{"compound": "Gd3PdAl5", "space_group": "P-62m", "method": "the learned potential PET-OMATPES", "relative energy ΔE of the lowest-energy competitor found (crystal = 0, energies and relaxed geometries from the same ML force field) [meV/atom]": 141}
{"compound": "Sm4Ba3O9", "space_group": "R3, #146", "method": "the learned potential PET-OMat", "relative energy ΔE of the lowest-energy competitor found (crystal = 0, energies and relaxed geometries from the same ML force field) [meV/atom]": 40}
{"compound": "PdRb4Sb4", "space_group": "C2/m, #12", "method": "the learned potential PET-MAD", "relative energy ΔE of the lowest-energy competitor found (crystal = 0, energies and relaxed geometries from the same ML force field) [meV/atom]": -9}
{"compound": "CuPt3Zr5", "space_group": "P63/mcm, #193", "method": "the learned potential PET-MAD", "relative energy ΔE of the lowest-energy competitor found (crystal = 0, energies and relaxed geometries from the same ML force field) [meV/atom]": -34}
{"compound": "SnCoSc", "space_group": "P63mc, #186", "method": "the learned potential PET-OMATPES", "relative energy ΔE of the lowest-energy competitor found (crystal = 0, energies and relaxed geometries from the same ML force field) [meV/atom]": -53}
{"compound": "K2Mn3F12", "space_group": "R-3m", "method": "the learned potential PET-OMATPES", "relative energy ΔE of the lowest-energy competitor found (crystal = 0, energies and relaxed geometries from the same ML force field) [meV/atom]": -7}
{"compound": "Ca8N5", "space_group": "F-43m, #216", "method": "the learned potential PET-OMATPES", "relative energy ΔE of the lowest-energy competitor found (crystal = 0, energies and relaxed geometries from the same ML force field) [meV/atom]": 15}
{"compound": "Pd2Co2Re", "space_group": "I4/mmm, #139", "method": "the learned potential PET-OMATPES", "relative energy ΔE of the lowest-energy competitor found (crystal = 0, energies and relaxed geometries from the same ML force field) [meV/atom]": -45}
{"compound": "Pt2GdSi", "space_group": "Pnma, #62", "method": "the learned potential PET-OMATPES", "relative energy ΔE of the lowest-energy competitor found (crystal = 0, energies and relaxed geometries from the same ML force field) [meV/atom]": 28}